## rhombohedral Zn2InSbO6 (space group R3)
r2SCAN results
ρ: 6.76 g/cm³
cohesion energy: 4.14 eV/atom

## BaPtAl6 (space group P4/mmm)
r2SCAN results
ρ: 4.95 g/cm³
energy relative to the most stable decomposition products: 1 meV per atom
cohesion energy: 4.19 eV/atom
total DOS at the Fermi energy: 0.25 per eV per atom

## monoclinic Cu5Si2S7 (space group Cc)
r2SCAN results
ρ: 4.07 g/cm³
energy relative to the most stable decomposition products: 8 meV per atom
cohesion energy: 4.08 eV/atom
total DOS at the Fermi energy: 0.53 per eV per atom
measured: Cu5Si2S7 (monoclinic): density = 4.1 g/cm³

## monoclinic Li3Fe2F7 (space group C2/c)
r2SCAN+U results
ρ: 3.39 g/cm³
energy relative to the most stable decomposition products: 54 meV per atom